Simulation summary

PdRuO4 [Cmmm] by r2SCAN meta-GGA -> wavelength of the reflectance dip 670 nm, reflectance R(λ_dip) 38 %